Calculations on the Ga(C) defect in cubic diamond (carbon) (charge 0, spin 1/2, about C3v symmetry, nucleus: C with 3 C at 1.49 to 1.50 Å and 1 Ga at 1.86 Å, with the most spin) with PBEsol on HSE06 geometries yield an isotropic ¹³C hyperfine coupling a of 21.1 MHz, an axial ¹³C hyperfine coupling b (A∥ = a + 2b) of 29.7 MHz and a net spin on the atom (in its Voronoi cell) of 0.240 electrons.

Calculations on Al(Si)-F(i) in 4H-silicon carbide in P63mc, hexagonal (4H polytype, charge -1, spin 1/2, on the hexagonal site of Si, about C1 symmetry, nucleus: C with 4 Si at 1.88 to 1.89 Å, 2.8 Å from the atom with the most spin) with HSE06 (remark: this charge is never the stable one) yield an isotropic ¹³C hyperfine coupling a of 21.4 MHz, an axial ¹³C hyperfine coupling b (A∥ = a + 2b) of 6.40 MHz, a net spin on the atom (in its Voronoi cell) of 0.059 electrons, a net s spin on the atom (in its PAW sphere) of 0.004 electrons and a net p spin on the atom (in its PAW sphere) of 0.033 electrons.